Computed values

K2Na3Ag3Se4 (Cm), -1% biaxial strain in the (001) plane by GGA-PBE => distance from selenium to the furthest atom in its first coordination sphere 2.859 angstrom, out-of-plane strain normal to (001) 0.741 %
WMo3S6Se2 (Cm), at 4 GPa by r2SCAN+D3(BJ) => distance from selenium to the furthest atom in its first coordination sphere 2.514 angstrom, ΔV/V_0 -6.255 %
Sn2SSe (Pmn21), at 4 GPa by rVV10 => distance from selenium to the furthest atom in its first coordination sphere 2.807 angstrom, ΔV/V_0 -9.519 %
Cs2CuNbSe4 (Fddd), at 0.5 GPa by GGA-PBEsol => distance from selenium to the furthest atom in its first coordination sphere 2.415 angstrom, ΔV/V_0 -2.898 %
Ti3Se2O4 (C2), +3% biaxial strain in the (001) plane by GGA-PBE => distance from selenium to the furthest atom in its first coordination sphere 2.436 angstrom, out-of-plane strain normal to (001) -3.279 %
Cu2In2SSe3 (C2), +3% biaxial strain in the (100) plane by LDA => distance from selenium to the furthest atom in its first coordination sphere 2.613 angstrom, out-of-plane strain normal to (100) -4.130 %
Cd5S4Se (Cm), +2% biaxial strain in the (010) plane by r²SCAN => distance from selenium to the furthest atom in its first coordination sphere 2.674 angstrom, out-of-plane strain normal to (010) -1.962 %
Ge2SSe (P2_1/m), -0.75% uniaxial strain along [010] by rev-vdW-DF2 => distance from selenium to the furthest atom in its first coordination sphere 2.601 angstrom, ⟨ε_⊥⟩ 0.356 %
SnSeS (P1), +1% biaxial strain in the (001) plane by PBE+D3(BJ) => distance from selenium to the furthest atom in its first coordination sphere 2.747 angstrom, out-of-plane strain normal to (001) -1.093 %
Ag8SnSe6 (Pmn2_1), +3% biaxial strain in the (001) plane by GGA-PBE => distance from selenium to the furthest atom in its first coordination sphere 2.955 angstrom, out-of-plane strain normal to (001) -4.074 %
Pb4Zn2SeTe5 (Pm), -0.5% uniaxial strain along [100] by GGA-PBE => distance from selenium to the furthest atom in its first coordination sphere 3.172 angstrom, ⟨ε_⊥⟩ 0.156 %
Cd3ZnTe2Se2 (Pm), -2.25% biaxial strain in the (001) plane by GGA-PBEsol => distance from selenium to the furthest atom in its first coordination sphere 2.651 angstrom, out-of-plane strain normal to (001) 2.302 %
SnGeSeTe (Pmc2_1), +2% biaxial strain in the (100) plane by r2SCAN+rVV10 => distance from selenium to the furthest atom in its first coordination sphere 2.774 angstrom, out-of-plane strain normal to (100) -0.958 %
MgCd2SSe2 (Imm2) by GGA-PBE => distance from selenium to the furthest atom in its first coordination sphere 2.673 angstrom
GaAsP2Se6 (P2_1), +1% biaxial strain in the (100) plane by GGA-PBEsol => distance from selenium to the furthest atom in its first coordination sphere 2.530 angstrom, out-of-plane strain normal to (100) -0.369 %
In4SeS3 (P1), +1.5% biaxial strain in the (001) plane by r2SCAN+D3(BJ) => distance from selenium to the furthest atom in its first coordination sphere 2.692 angstrom, out-of-plane strain normal to (001) -0.501 %